DFT results

crystal & symmetry & case & theory & remark & result \\
\hline
a free-standing (001) film of 6 cation layers cut from anatase (I41/amd) TiO2 & - & 2×2 cell, with 3 H2O taken up on each face per 57 Å² cell & one-shot HSE06 on r²SCAN+rVV10 orbitals and geometries & not checked against measurements; sensitive to the arrangement of H; one-shot gaps come out too wide in this compound; the k-mesh can miss a band edge & mean electron affinity of the two faces 3.71 eV; computed bandgap energy (counting any surface states) 4.09 eV \\
antipolar Pbca ZrO2 co-doped with 12.5% Gd and 6.25% Ce on the cation sublattice and charge-compensated by 3.12% vacancies on the O sublattice & - & stress-free, one quasi-random Zr26Gd4Ce2O62 cell & PBEsol & not checked against measurements; the antipolar phase is strongly distorted & shortest edge length of the pseudo-cubic unit cell 5.115 Å; intermediate pseudo-cubic cell parameter 5.165 Å; longest pseudocubic axis 5.244 Å \\
amorphous Ga2O3 (a-Ga2O3) & - & Ga atom (bonded to 5 O; 3.42 Å from the defect) at interstitial H (charge -1; as H on metal; nearest metals Ga at 1.7 Å, Ga at 1.8 Å, Ga at 2.6 Å, Ga at 3.2 Å and Ga at 3.4 Å) & r²SCAN & not checked against measurements; a learned potential made the glass; usually not the lowest form at this charge; without the cell's charged background, about 0.2 eV higher per unit of positive charge; with the core hole its sign may differ & initial-state Ga 1s core-level binding energy shift relative to the Ga average in the defect-free film -0.11 eV; initial-state Ga 1s core-level shift (CLS) from the same atom's binding energy in the pristine structure -0.05 eV \\
Ti & P63/mmc, No. 194 & loosely packed step along the [1-100] direction on the (0001) facet, unreconstructed, one layer high, from the vicinal (11-24) surface with terraces 2.9 Å wide, mean of two alternating steps, mean over the Ti atoms with 9 neighbours within 3.41 Å & PBEsol & - & z − z_bulk (z along the outward normal of the vicinal surface) -0.17 Å; mean signed deviation of bond lengths from their bulk values -1.6 %; ε_d − E_F (occupied states only) -1.03 eV \\
amorphous InGaZnO4 generated with a cooling rate of 270 K/ps & - & Zn atom (bonded to 4 O; to 5 O without the defect; 2.23 Å from the defect) at an O vacancy holding one H (charge +1; as H on metal; the missing O was bonded to 2 In, 1 Ga and 1 Zn; nearest metals Ga at 1.8 Å, Zn at 2.2 Å, In at 2.6 Å, In at 2.8 Å and Ga at 3.3 Å) & r²SCAN & such values missed their lab check; a learned potential made the glass & QCC C_Q for Zn-67 24.8 MHz; EFG asymmetry parameter η 0.69 \\
α-cristobalite SiO2(101) with 4.9 single silanols per nm² & - & reaction O-H* + Hf(OEt)4 → O-Hf(OEt)3* + EtOH (first ligand exchange), 1.63 nm² cell & r²SCAN+rVV10 & - & zero-point vibrational contribution to ΔE_ads in the pre-reaction state 0.02 eV; zero-point vibrational energy (ZPVE) correction to the reaction energy between separated reactants and separated products 0.01 eV \\
isolated Ru adatom on a pseudomorphic Rh monolayer on Cu(111) & - & - & PBEsol & functionals disagree on its spin; the added element's arrangement is assumed & distance to the closest Rh atom at the energetically most favorable site 2.34 Å; vertical adatom height in the most favourable adsorption site, referenced to the clean surface's outermost atom 2.03 Å; q_Bader at the most stable adsorption site 0.21 e; abs(m_s) of the adatom from Hirshfeld partitioning, lowest-energy adsorption site 0.00 Bohr magnetons; hcp-site energy referenced to the fcc site -0.155 eV \\
an adlayer of atomic N on Si-terminated MnP-type RhSi(011) (axes b < a < c) & - & 1.58 nm² cell & rev-vdW-DF2 & - & Φ at 0.6 adsorbates per nm² 4.88 eV; mean atoms-in-molecules (Bader) net charge per adsorbate at 0.6 per square nanometre -1.63 e \\
gas-phase reaction WF3(OH)3 → WF3(OH)2 + OH & - & - & ωB97M(2)//PBE0-D3(BJ) & not checked against measurements & bond strength as the dissociation enthalpy at T = 298 K 364.9 kJ/mol \\
P_Se in free-standing monolayer 1T-SnSe2 & - & - & HSE06 & the same atoms are lower as another defect; one charge is never the lowest in HSE06 (negative U); such values missed their lab check & (0/+) donor level above the valence band 1.08 eV; (0/+) donor level below the conduction band 0.44 eV; position of the +1/0 defect transition level relative to E_vac -5.50 eV \\
bare Ru(0001) & - & (benzene)(1,3-cyclohexadiene)ruthenium adsorbed on a full inhibitor layer of butanethiol (bound by BuSH → C4H9S* + ½ H2; 5.7 per nm²), less one molecule per cell,, 1.57 nm² cell, gas at 10 Pa & transition-state theory on optB88-vdW//r²SCAN+rVV10 & not checked against measurements; with estimated vibrations & log10 of the equilibrium site occupancy (fraction of sites) by the intact molecule at 250 °C, neglecting reactions -6.7 \\
S-adsorbed Al(110) (θ = 2.2 S/nm², initially adsorbate-free surface) & - & reaction H2S(g) → S(surface) + H2(g), 0.90 nm² cell & rev-vdW-DF2//r²SCAN+rVV10 & r2SCAN+rVV10 missed its lab check & integral reaction energy at this coverage, averaged from zero coverage -1.67 eV \\
gaseous Ti(NMe2)2(OH)⁻ & - & anion of: bis(dimethylamido)(hydroxo)titanium & ωB97M-V//ωB97X-D3(BJ) & a ground state's spin is unsure; spin-contaminated & multiplicity of the electronic ground state 1 \\
perovskite-structured CaHfO3 & - & (001) film at 0% biaxial strain, space group Pnma & r²SCAN+rVV10 & not checked against measurements; functionals give different space groups & E(strained) − E(stress-free) 0.1 meV per formula unit; average in-plane stress (tensile positive) 0.1 GPa \\
3C polytype of SiC (F-43m) in which indium substitutes for 1.56% of the silicon atoms (7.6×10²⁰ dopants per cm³) & - & periodic array of neutral dopants, at the undoped r2SCAN lattice, no spin-orbit coupling & r²SCAN & not checked against measurements; its carriers are neither clearly free nor bound; the valence band edge is ill-defined & computed average minority-spin in-gap impurity band energy relative to the VBM 0.15 eV; computed lowest energy of the in-gap impurity band in the minority-spin channel with respect to the valence band edge 0.03 eV; computed top of the spin-down (minority) in-gap impurity band, referenced to the valence band top 0.25 eV; percentage occupancy of the spin-down (minority) impurity band in the gap 54 %; projection of the spin-down (minority) in-gap impurity band onto the In atom 12 %; projection of the spin-down (minority) in-gap impurity band onto the atoms adjacent to In 28 % \\
pair of neutral Ti and Os atoms in vacuum & - & lowest electronic state found, the interaction energy over the bare nuclei's repulsion & scalar-relativistic r²SCAN & not checked against measurements; r2SCAN's free Ti atom has a configuration that isn't the lowest in CCSD(T); lacks spin-orbit coupling, which matters here & Coulomb screening function at an internuclear distance of 1.6 Å -0.000142; Coulomb screening function at an internuclear distance of 1.8 Å -0.000369 \\